DFT results

We ran VASP (HSE06 single points, Freysoldt) on an isolated Ta impurity in HfO2 at Δμ(O) = −4 eV (remark: Fermi level 2 eV below the conduction edge) and found that its formation energy is -0.171 eV.